Within r2SCAN ΔSCF, an In atom (with a share of the trapped electrons; neighbours O at 2.11, 2.17, 2.28 and 2.58 Å; nearest metal In at 2.79 Å; 2.97 Å from the defect) at an O vacancy holding one H (charge -1; as H on metal; the missing O was bonded to 3 In and 1 Ga; nearest metals Ga at 1.6 Å, In at 2.3 Å, In at 2.6 Å, In at 3.0 Å and In at 3.6 Å) in a-InGaO (In:Ga = 3:1) (remark: not checked against measurements; a learned potential made the glass; it may ionize in a larger cell; metals trap two of the electrons, and in HSE06 such forms are almost never as stable as charge +1; without the cell's charged background, about 0.2 eV higher per unit of positive charge) is found to have a core-level In 3d binding-energy shift (relative to its element's mean in the defect-free film) of -0.54 eV.